Simulation summary

* free pair of neutral magnesium and potassium atoms, lowest electronic state found, relative to the separate atoms: scalar-relativistic r2SCAN (remark: not checked against measurements) potential energy of interaction with the atoms 0.125 Å apart 11412.7 eV, potential energy of interaction with the atoms 0.15 Å apart 8342.7 eV, potential energy of interaction with the atoms 0.2 Å apart 4829.6 eV, potential energy of interaction with the atoms 0.25 Å apart 3033.4 eV, potential energy of interaction with the atoms 0.3 Å apart 2046.8 eV, potential energy of interaction with the atoms 0.35 Å apart 1469.9 eV